First-principles data

compound & space group & functional & bulk modulus [GPa] \\
\hline
Sn$_{3}$SSe$_{2}$ & Immm & DFT (PBE) & 50 \\
Mo$_{2}$NbZr$_{3}$N$_{6}$ & Cm & PET-MAD-S 1.6 (machine-learned potential) & 253 \\